DFT results

[rSCAN] Ag3 Cl1 S3 Te1 [R3m] (remark: doubtful: it includes the strain energy of another functional's geometry): ΔHf = -0.25 eV/atom
[DFT-PBEsol] (010)-oriented C1 N2 Ta2 W1 surface [Amm2], film thickness 13.8 Å (remark: doubtful: it includes the strain energy of another functional's geometry): γ_surf = 3.54 J m-2
[MACE-MPA-0 (machine-learned potential)] La1 O8 Si2 Ta1 [I-4m2]: volume = 12.1 Å³/atom
[SCAN] C3 Ge1 Si4 [P-43m], V(Ge) (q = 0), 32-atom cell, chemical potentials of the pure elements (remark: doubtful: it includes the strain energy of another functional's geometry): energy of formation = 1.97 eV